Task: estimate the r²SCAN+rVV10 result for MgCa2As2 [No. 36].
Answer: Mg–As nearest-neighbor distance 2.58 Å and Ca–As nearest-neighbor distance 2.92 Å

Task: estimate the r²SCAN+rVV10 result for orthorhombic PbO.
Answer: Pb–O nearest-neighbor distance 2.23 Å

Q: What does DFT (r2SCAN) give for PtCa2N2 [No. 139]?
A: The Pt–N nearest-neighbor distance is 1.91 Å and the Ca–N nearest-neighbor distance is 2.42 Å.

Q: What does DFT (r2SCAN) give for Ga2CaO4 [No. 40]?
A: The Ga–O nearest-neighbor distance is 1.82 Å and the Ca–O nearest-neighbor distance is 2.28 Å.

Task: estimate the DFT (r2SCAN) result for pyrite-type MgF2.
Answer: Mg–F nearest-neighbor distance 2.02 Å

Q: What does DFT (r2SCAN) give for BaZrO3 [R-3c]?
A: The Zr–O nearest-neighbor distance is 2.10 Å and the Ba–O nearest-neighbor distance is 2.93 Å.

Task: estimate the DFT (r2SCAN) result for NaK3P2O6F2 [No. 164].
Answer: P–O nearest-neighbor distance 1.51 Å, P–F nearest-neighbor distance 1.63 Å, Na–O nearest-neighbor distance 2.39 Å, K–F nearest-neighbor distance 2.61 Å and K–O nearest-neighbor distance 2.84 Å

Q: What does DFT (r2SCAN) give for MnNaP [No. 129]?
A: The Mn–P nearest-neighbor distance is 2.46 Å and the Na–P nearest-neighbor distance is 2.98 Å.

Task: estimate the DFT (r2SCAN) result for AgAlS2O8 [No. 12].
Answer: S–O nearest-neighbor distance 1.44 Å, Al–O nearest-neighbor distance 1.85 Å and Ag–O nearest-neighbor distance 2.43 Å

Q: What does DFT (r2SCAN) give for Na3POS3 [No. 36]?
A: The P–O nearest-neighbor distance is 1.53 Å, the P–S nearest-neighbor distance is 2.04 Å and the Na–O nearest-neighbor distance is 2.26 Å.

Task: estimate the DFT (r2SCAN) result for Li2TeO4 [P4122].
Answer: Te–O nearest-neighbor distance 1.84 Å and Li–O nearest-neighbor distance 1.94 Å

Q: What does DFT (r2SCAN) give for Lu2Si2O7 [No. 14]?
A: The Si–O nearest-neighbor distance is 1.62 Å and the Lu–O nearest-neighbor distance is 2.20 Å.

Task: estimate the DFT (r2SCAN) result for TiSi2O6 [No. 15].
Answer: Si–O nearest-neighbor distance 1.61 Å and Ti–O nearest-neighbor distance 1.82 Å

Q: What does DFT (r2SCAN) give for Tb2Cu(SO4)2(TeO3)2 [P-1]?
A: The S–O nearest-neighbor distance is 1.46 Å, the Te–O nearest-neighbor distance is 1.89 Å, the Cu–O nearest-neighbor distance is 1.94 Å and the Tb–O nearest-neighbor distance is 2.29 Å.

Q: What does DFT (r2SCAN) give for Li3ScB2O6 [No. 14]?
A: The B–O nearest-neighbor distance is 1.37 Å, the Li–O nearest-neighbor distance is 1.89 Å and the Sc–O nearest-neighbor distance is 2.09 Å.

Task: estimate the DFT (r2SCAN) result for Ta2Ba5O10 [No. 36].
Answer: Ta–O nearest-neighbor distance 1.88 Å and Ba–O nearest-neighbor distance 2.48 Å

Task: estimate the r²SCAN+U result for GeMoO4 [I41md].
Answer: Ge–O nearest-neighbor distance 1.90 Å and Mo–O nearest-neighbor distance 1.97 Å

Task: estimate the DFT (r2SCAN) result for CoLaPO [No. 129].
Answer: Co–P nearest-neighbor distance 2.22 Å and La–O nearest-neighbor distance 2.35 Å

Task: estimate the DFT (r2SCAN) result for CdAg2GeS4 [No. 33].
Answer: Ge–S nearest-neighbor distance 2.22 Å, Ag–S nearest-neighbor distance 2.52 Å and Cd–S nearest-neighbor distance 2.53 Å

Q: What does DFT (r2SCAN) give for TiTb2O5 [No. 62]?
A: The Ti–O nearest-neighbor distance is 1.77 Å and the Tb–O nearest-neighbor distance is 2.28 Å.

Q: What does r²SCAN+rVV10 give for InAgGeTe4 [No. 82]?
A: The Ge–Te nearest-neighbor distance is 2.61 Å, the Ag–Te nearest-neighbor distance is 2.80 Å and the In–Te nearest-neighbor distance is 2.82 Å.

Task: estimate the r²SCAN+U result for RbFeSe2O7 [No. 166].
Answer: Se–O nearest-neighbor distance 1.61 Å, Fe–O nearest-neighbor distance 1.96 Å and Rb–O nearest-neighbor distance 3.11 Å

Task: estimate the r²SCAN+rVV10 result for CdMgTe2 [No. 6].
Answer: Mg–Te nearest-neighbor distance 2.77 Å and Cd–Te nearest-neighbor distance 2.80 Å

Task: estimate the DFT (r2SCAN) result for ZnCaGeO4 [No. 63].
Answer: Ge–O nearest-neighbor distance 1.75 Å, Zn–O nearest-neighbor distance 1.94 Å and Ca–O nearest-neighbor distance 2.33 Å